When the gas-phase dissociative electron attachment e⁻ + ZnCpMe → ZnCp⁻ + CH3 is calculated with CCSD(T)//ωB97X-D3(BJ) (remark: not checked against measurements), the thermochemical threshold energy at 0 K is 1.40 eV.